MACE-MPA-0 (machine-learned potential) gives La2Y2PtCu3 in Pmm2 (Pmm2 order with 50% unlike pairs) a total energy with respect to the Pmm2 configuration with 75% unlike-atom pairs of 3.282 meV/atom.